Simulation summary

Q: What does RPBE//rev-vdW-DF2 give for HI_ads → H_ads + I_ads on Mo$_3$Si(110), Si-terminated (remark: not checked against measurements)?
A: The reaction energy at infinite separation of the adsorbed species is -0.89 eV.

Task: estimate the B2GP-PLYP-D3(BJ)//ωB97X-D3(BJ) result for dissociative electron attachment to gas-phase GeH$_2$F yielding GeHF⁻ + H (remark: not checked against measurements).
Answer: reaction threshold energy from thermochemistry at 0 K 0.91 eV

Q: What does transition-state theory on optB88-vdW//r²SCAN+rVV10 give for the reaction SiMe2(nBu)(NMe2) → C8H20NSi* + H* (by C-H scission; SiMe2(nBu)(NMe2) = butyl(dimethylamino)dimethylsilane) on bare (111) face of copper (A = 1.48 nm², P = 10 Pa) (remark: r2SCAN+rVV10 missed its lab check on sticking probabilities; a lower path may exist; assumes that the H is carried off)?
A: The log10 of net reaction events per site per second at 150 °C, disregarding competing reactions is -4.8, the log10 of net reaction events per site per second at 250 °C, disregarding competing reactions is -4.6, the log10 of net reaction events per site per second at 350 °C, disregarding competing reactions is -4.3 and the log10 of net reaction events per site per second at 450 °C, disregarding competing reactions is -4.1.

Task: estimate the r²SCAN+rVV10 result for a full inhibitor layer of acetylacetone (enol) (bound by Hacac + H* → C5H7O2* + H2) on H-terminated Si(100)-(2×1), one H per surface dimer atom (A = 1.18 nm², θ = 3.4 molecules nm⁻²) (remark: this method missed its lab check on layers' densities and losses; this layer may not form).
Answer: mean energy of reaction per molecule -0.32 eV and re-adsorption reaction energy of the least strongly bound molecule -0.24 eV

Task: estimate the ωB97M-V//r²SCAN+rVV10 result for MoO2Cl2 adsorbed on a full inhibitor layer of butyltrihydroxysilane (bound by Si(nBu)(OH)3 + NH2* → SiC4H11O3* + NH3; 3.4 per nm²), less one molecule per cell, on NH$_2$/NH-terminated amorphous Si$_3$N$_4$ (4.3 NH$_2$/nm², 4.3 NH/nm²) (slab cell with a surface area of 1.16 nm²) (remark: not checked against measurements; one patch of a glass that a learned potential made; the reference layer relaxed to a lower form; the slab has a lower form).
Answer: energy of molecular adsorption, with negative values meaning bound -1.40 eV

Q: What does rev-vdW-DF2 give for CH$_2$CHNH on Al/Ni-terminated NiAl(110)?
A: The d$_{min}$(C–Ni), adsorbate C to surface Ni is 2.03 Å, the d$_{min}$(N–Al), adsorbate N to surface Al is 1.93 Å, the d$_{min}$(N–Ni), adsorbate N to surface Ni is 2.04 Å, the longest intra-adsorbate C-H bond length is 1.10 Å, the d(C–C) in the adsorbate is 1.42 Å and the r(C–N) within the adsorbate is 1.44 Å.

Task: estimate the DFT-r2SCAN result for a Ga atom (bonded to 4 O; 3.21 Å from the defect) at an O vacancy (charge +2; the missing O was bonded to 1 In, 1 Ga and 2 Zn; nearest metals Ga at 2.4 Å, In at 2.5 Å, Zn at 2.5 Å, Zn at 2.8 Å and Ga at 3.2 Å) in amorphous InGaZnO4 of low density (5.53 g/cm³) (remark: not checked against measurements; a learned potential made the glass; without the cell's charged background, about 0.2 eV higher per unit of positive charge; with the core hole its sign may differ).
Answer: Ga 1s binding energy shift in the initial-state approximation, relative to the Ga mean in the pristine film -0.26 eV and Ga 1s binding energy shift without final-state effects, relative to the same atom in the absence of the defect 0.04 eV

Task: estimate the transition-state theory on optB88-vdW//r²SCAN+rVV10 result for the reaction Ru(dmpd)2 → C14H21Ru* + H* (by C-H scission; Ru(dmpd)2 = bis(2,4-dimethylpentadienyl)ruthenium) at a full inhibitor layer of bis(dimethylamino)dimethylsilane (bound by SiMe2(NMe2)2 → SiC6H17N2* + ½ H2; 1.9 per nm²), less one molecule per cell, on bare Ru(0001) (1.57 nm² cell, gas at 10 Pa) (remark: not checked against measurements; a higher saddle may lie on the way; a spectator ligand has slipped on or left its metal; an unconfirmed saddle; assumes that the H is carried off; the inhibitors move aside, over an unknown barrier; with estimated vibrations).
Answer: log10 of net reaction events per site per second at 150 °C, disregarding competing reactions 4.2, log10 of net reaction events per site per second at 250 °C, disregarding competing reactions 4.0 and log10 of net reaction events per site per second at 350 °C, disregarding competing reactions 3.3